Simulation summary

We ran dielectric-dependent PBE0 on amorphous Mg0.7Al0.3O1.15 on 4H-SiC (remark: a learned potential made the glass) and found that its calculated band gap of the dielectric is 6.15 eV.

When the CaHfO₃/4H-SiC interface is calculated with dielectric-dependent PBE0 (remark: a learned potential made the glass), the calculated band gap of the dielectric is 5.95 eV.

When the AlScO₃/4H-SiC interface is calculated with dielectric-dependent PBE0 (remark: a learned potential made the glass), the calculated band gap of the dielectric is 6.53 eV.

When amorphous Al0.5Zn0.5O0.76N0.33 on GaN is calculated with dielectric-dependent PBE0 (remark: a learned potential made the glass), the calculated band gap of the dielectric is 3.90 eV.

We ran dielectric-dependent PBE0 on the Mg₀.₇Hf₀.₃O₁.₃/GaN interface (remark: a learned potential made the glass) and found that its calculated band gap of the dielectric is 6.00 eV.

When the Sc₀.₈In₀.₂O₁.₅/4H-SiC interface is calculated with dielectric-dependent PBE0 (remark: a learned potential made the glass), the calculated band gap of the dielectric is 4.99 eV.

We ran dielectric-dependent PBE0 on the Sc₂Ti₂O₇/4H-SiC interface (remark: a learned potential made the glass) and found that its calculated band gap of the dielectric is 5.09 eV.

When the Al₀.₉Ge₀.₁O₁.₅₅/GaN interface is calculated with dielectric-dependent PBE0 (remark: a learned potential made the glass), the calculated band gap of the dielectric is 7.01 eV.

When the Ca₀.₈B₀.₂O₁.₁/GaN interface is calculated with dielectric-dependent PBE0 (remark: a learned potential made the glass), the calculated band gap of the dielectric is 5.47 eV.

When amorphous Al0.9Si0.1O1.55 on GaN is calculated with dielectric-dependent PBE0 (remark: a learned potential made the glass), the calculated band gap of the dielectric is 7.50 eV.

We ran dielectric-dependent PBE0 on the La₀.₆Sc₀.₄O₁.₅/4H-SiC interface (remark: a learned potential made the glass) and found that its calculated band gap of the dielectric is 5.38 eV.

When the MgO/GaN interface is calculated with dielectric-dependent PBE0 (remark: a learned potential made the glass), the calculated band gap of the dielectric is 5.66 eV.